Relaxed structures from a DFT study of interstitial H near the interface of amorphous La2O3 on amorphous SiO2

They can include metastable forms and reference structures, such as a clean host or a free molecule. Learned potentials proposed many of the starting structures, and made any amorphous part.

A periodic cell (HLa72O248Si70, charge -1), relaxed in HSE06:
391
Lattice="11 11 0 -11 11 0 0 0 26.0342" pbc="T T T"
Si 1.37 3.934 0.05
Si 1.366 14.878 0.03
La -6.117 10.477 0.112
La 4.838 10.456 0.085
O -5.317 8.145 0.305
O 5.655 8.119 0.286
O 0.947 8.167 0.323
O 0.966 19.26 0.375
La 1.315 11.847 0.461
La -9.672 11.97 0.543
O -3.601 10.846 0.602
O 7.379 10.857 0.599
La -2.328 3.024 0.766
O 0.088 3.322 0.824
O 9.932 11.51 0.836
La -2.27 14.034 0.782
O 0.113 14.201 0.796
O 2.716 14.358 0.848
O 2.704 3.387 0.869
La -0.687 6.443 0.9
O -1.031 11.398 0.879
La -0.674 17.505 0.881
O 2.963 10.4 1.126
O -7.978 10.578 1.16
La 2.799 7.027 1.387
La 2.79 18.063 1.401
O -4.89 14.309 1.554
O 6.078 14.344 1.551
O -2.216 4.962 2.2
O -2.18 15.975 2.209
O -1.517 8.189 2.539
La -3.741 9.013 2.498
La 7.219 9.034 2.486
O -5.602 10.598 2.489
O 5.339 10.621 2.457
O -1.547 19.26 2.534
O 0.912 6.119 2.582
O 0.9 17.184 2.585
La -4.53 5.366 2.804
La -4.519 16.366 2.783
O 4.114 5.719 2.936
O -2.386 13.078 2.872
O 8.559 13.074 2.854
O 4.098 16.739 2.933
O -9.722 11.973 3.013
O 1.306 11.963 2.951
La -0.923 11.087 3.318
La 10.032 11.076 3.294
La 2.715 14.869 3.319
La 2.729 3.847 3.356
O -8.201 8.341 3.383
O 2.751 8.272 3.394
La -4.642 12.581 3.403
La 6.303 12.593 3.399
La -7.852 10.642 3.503
La 3.085 10.573 3.479
O -4.633 7.526 4.035
O 6.362 7.524 4.023
O -6.904 13.245 4.111
O 4.053 13.296 4.148
La -1.418 3.907 4.224
La 0.171 7.555 4.195
La 0.107 18.566 4.216
La -1.428 14.905 4.255
O -3.027 10.235 4.384
O 7.917 10.254 4.37
O -4.048 4.146 4.576
O -4.041 15.153 4.557
O 0.416 9.82 4.805
O 0.971 3.673 4.869
O 0.976 14.707 4.856
O 0.289 20.813 4.864
O -0.921 1.656 5.042
La -7.018 7.146 4.953
La 3.995 7.113 4.956
O -0.861 12.652 5.076
O 3.549 4.902 5.607
O -1.011 5.789 5.638
O 3.545 15.94 5.621
O -1.039 16.811 5.644
O -4.579 12.511 5.702
O 6.359 12.494 5.707
La 1.288 12.573 5.733
La 1.205 1.53 5.76
O -8.036 10.744 6.011
O 3.009 10.75 5.991
O 1.778 7.334 6.071
La -3.667 8.545 6.088
La 7.341 8.544 6.081
O 1.753 18.349 6.051
La -5.663 14.482 6.167
La 5.31 14.496 6.17
La -2.517 11.965 6.504
La 8.438 11.978 6.472
La 1.403 5.121 6.761
La 1.414 16.142 6.764
O -5.818 8.191 6.869
O 5.198 8.176 6.861
La 1.326 9.446 7.003
La 1.299 20.437 7.021
O -2.298 3.072 7.58
O -3.702 10.299 7.634
O 7.307 10.303 7.631
O -2.285 14.091 7.571
O 1.439 2.765 7.728
La -6.196 10.521 7.749
La 4.814 10.548 7.711
O -0.479 10.918 7.669
O 10.541 11.026 7.689
O 1.441 13.769 7.723
La -2.232 5.569 7.754
O -2.313 7.85 7.825
La -2.231 16.597 7.769
O -2.267 18.888 7.814
O -4.757 4.931 8.076
O -4.745 15.936 8.067
O -6.016 13.02 8.266
O 4.973 13.019 8.271
O -0.115 5.23 8.605
O -0.108 16.254 8.613
O -8.24 9.854 8.687
O 2.769 9.921 8.677
O 2.89 5.396 8.838
O 2.892 16.407 8.845
La 4.814 6.782 9.043
La -6.179 6.784 9.055
La -0.473 2.841 9.204
La -1.752 9.704 9.153
La 9.262 9.76 9.151
La -4.009 13.938 9.239
La -0.473 13.884 9.216
La 6.984 13.938 9.244
La -7.869 13.943 9.356
La 3.131 13.944 9.368
O 5.147 9.137 9.818
O -5.85 9.152 9.827
O 8.868 12.34 10.018
O -2.12 12.356 10
O -2.449 4.485 10.13
O -2.437 15.487 10.128
La 1.157 6.08 10.434
La 1.174 17.093 10.449
O -0.001 8.436 10.485
O 0.041 19.486 10.496
O 1.137 3.664 10.724
O 1.145 14.675 10.728
La -8.131 9.809 10.9
La 2.914 9.834 10.886
O -8.362 12.208 10.892
O 2.653 12.225 10.914
O -4.872 6.574 11.099
O 6.125 6.558 11.093
O 3.195 7.253 11.11
O 3.199 18.263 11.129
O -2.539 9.815 11.408
O 8.464 9.804 11.401
O -4.488 13.362 11.549
O 6.501 13.375 11.547
O -6.834 14.776 11.496
O 4.155 14.788 11.511
La -4.64 8.84 11.701
La 6.372 8.825 11.685
La -2.982 5.332 12.107
La -2.974 16.322 12.112
La -2.458 12.132 12.18
La 8.511 12.136 12.197
O 4.879 10.527 12.44
Si -5.623 14.139 12.387
Si 5.372 14.151 12.392
O -6.162 10.504 12.488
La 1.994 2.57 12.555
La -0.734 8.717 12.624
La 2.005 13.596 12.572
O -0.337 17.238 12.636
La -0.743 19.722 12.627
O -0.317 6.234 12.651
La 4.255 6.069 12.754
La 4.251 17.081 12.79
O 0.028 1.441 13.011
O 1.561 9.648 13.034
O -9.484 9.663 13.049
O 0.045 12.444 12.988
O -2.156 3.353 13.214
O 1.973 5.035 13.185
O -2.143 14.349 13.21
O -4.998 15.413 13.152
O 6.002 15.424 13.151
O 1.959 16.063 13.162
O -2.812 7.588 13.331
O -2.821 18.562 13.339
O -6.401 13.067 13.379
O 4.606 13.068 13.383
Si -6.312 11.467 13.748
Si 4.743 11.466 13.72
Si 0.597 5.589 13.824
Si 0.588 16.614 13.815
O -5.3 7.653 13.877
O 5.687 7.665 13.872
O -1.485 10.678 13.95
O 9.469 10.69 13.958
Si -0.426 0.759 14.419
O -7.765 11.233 14.439
Si -0.388 11.756 14.401
Si 2.051 10.149 14.474
Si -8.998 10.163 14.492
O 3.325 11.169 14.451
O -0.209 4.432 14.641
Si -3.852 7.735 14.579
Si 7.135 7.718 14.58
O -0.208 15.447 14.634
Si -1.535 3.472 14.689
O 6.081 11.328 14.655
Si -1.516 14.465 14.683
O -5.037 11.322 14.752
O 0.975 6.773 14.925
O 0.963 17.815 14.89
O -10.194 11.022 15.209
O 0.866 11.037 15.175
O -1.076 2.017 15.272
O 2.525 8.845 15.334
O -8.485 8.873 15.339
O -3.664 9.16 15.342
O -1.049 13.009 15.254
O 3.553 6.302 15.418
O 7.363 9.132 15.355
O 3.529 17.335 15.423
O -2.686 4.116 15.649
O -2.679 15.089 15.646
O -3.5 6.611 15.694
Si 2.257 7.314 15.74
O -3.562 17.571 15.692
Si 2.234 18.34 15.752
Si 6.723 10.497 15.903
Si -4.375 10.457 15.962
O -5.302 15.726 16.179
O 5.706 15.817 16.154
Si -3.708 5.16 16.349
Si -3.707 16.115 16.356
Si 4.275 5.356 16.587
O 3.235 15.025 16.631
Si 4.22 16.31 16.558
O -3.278 11.358 16.743
O 7.83 11.383 16.688
O 3.175 4.221 16.942
O 5.508 10.168 16.913
O -5.576 10.027 16.956
O 2.039 18.305 17.345
O 2.125 7.289 17.353
O 1.063 13.714 17.63
O 1.032 2.805 17.725
O -3.323 5.171 17.934
O 4.505 6.334 17.852
O -3.313 16.132 17.938
O 4.319 17.184 17.91
Si 8.309 12.141 18.032
Si 2.521 14.378 17.964
O -1.08 1.301 18.143
Si -2.711 12.11 18.054
O -1.097 12.256 18.09
Si 2.439 3.457 18.167
O -3.384 13.573 18.22
O 7.627 13.6 18.169
Si 3.371 7.363 18.403
O 3.491 13.153 18.425
O 3.976 8.828 18.522
Si -5.853 9.677 18.509
Si 5.246 9.802 18.456
Si 3.19 18.208 18.512
O -7.541 13.293 18.618
Si -0.198 2.521 18.747
O -7.06 8.641 18.66
Si -0.154 13.461 18.662
O -1.158 3.826 18.836
Si -2.778 3.953 18.849
O -1.121 14.768 18.764
Si -2.729 14.922 18.85
O 2.354 15.523 19.011
O -4.454 9.075 19.116
O 6.586 9.1 19.076
O -6.228 11.065 19.27
O 4.893 11.122 19.3
O 7.842 11.345 19.344
O 2.018 4.48 19.362
O -3.144 11.315 19.38
Si 3.812 12.242 19.707
O 2.896 6.877 19.839
Si -7.223 12.214 19.781
O 2.528 17.8 19.891
Si -3.395 9.884 20.039
Si 7.63 9.914 20.021
O 0.421 13.099 20.145
O 0.4 2.194 20.227
O 9.087 9.248 20.244
O 2.479 11.489 20.241
O -1.941 9.198 20.274
O -8.589 11.518 20.284
O -3.236 4.105 20.382
O -3.147 15.1 20.401
Si 2.535 5.471 20.53
H 0.678 15.761 20.508
Si 2.039 16.327 20.551
O 4.436 13.147 20.892
O -6.556 13.086 20.98
O 3.86 4.745 21.087
Si -9.883 12.033 21.116
Si 1.163 11.975 21.053
O 0.329 8.169 21.217
O 0.106 10.767 21.18
O 3.387 15.601 21.206
O 0.359 19.286 21.247
O 0.02 21.876 21.249
Si -0.716 9.398 21.339
O -4.18 10.124 21.421
O 6.856 10.128 21.415
Si -0.727 20.453 21.353
O 1.512 5.895 21.725
Si -6.524 14.461 21.826
Si 4.316 14.49 21.792
Si -3.607 3.893 21.931
Si -3.429 14.87 21.966
O 5.8 15.03 22.107
O 1.595 17.076 22.07
Si 1.353 7.447 22.247
O 2.872 8.064 22.235
O -5.025 14.822 22.227
O -8.136 8.376 22.271
Si 1.397 18.614 22.318
O 1.698 12.514 22.494
O -9.302 12.573 22.534
O 7.893 13.434 22.478
O -2.832 13.463 22.537
O -2.932 5.052 22.821
O -1.423 9.422 22.782
O -2.865 16.104 22.827
O -1.491 20.45 22.767
Si 6.305 10.097 22.897
Si -4.661 10.172 22.924
O 4.753 9.683 23.066
O -6.212 9.844 23.211
O -7.356 14.267 23.204
O 3.742 14.073 23.267
Si 3.87 8.372 23.446
Si -7.136 8.529 23.494
O -4.522 11.653 23.54
O 6.359 11.557 23.586
O 0.845 7.741 23.75
O 4.901 7.199 23.833
O -6.123 7.325 23.84
O 7.159 9.047 23.777
O -3.812 9.104 23.782
Si 2.525 13.095 23.775
Si -8.475 13.195 23.788
O 0.832 18.996 23.799
Si -3.364 12.742 23.899
Si 7.485 12.709 23.877
O -2.037 7.162 24.038
Si -2.242 8.742 23.967
Si 8.749 8.756 23.976
O -1.993 18.187 24.113
Si -2.751 5.717 24.278
Si -2.689 16.727 24.305
O -2.163 11.934 24.65
O 8.743 11.959 24.6
O 1.469 13.998 24.637
O 1.444 3.049 24.66
O 3.037 8.693 24.811
O 0.927 10.316 24.759
O -7.939 8.817 24.895
Si 1.332 8.809 24.942
O -10.026 10.482 24.876
O 3.301 12.183 24.864
O -7.598 12.357 24.855
O -3.987 13.786 24.928
O 6.893 13.757 24.917
O -4.188 6.018 25
O -4.128 17.004 25.037
Si 1.352 19.961 25.016
O -1.861 4.928 25.319
Si -5.518 6.909 25.308
Si 5.511 6.851 25.321
O -1.794 15.93 25.333
O -1.816 9.347 25.397
O 9.185 9.407 25.383
La -6.126 14.508 25.742
La 4.825 14.58 25.725
O 1.377 5.505 25.921
Si -2.164 10.86 25.918
Si 8.807 10.913 25.894
O 4.542 5.778 26.031
O 1.336 16.459 25.963
O 4.49 16.848 26.007
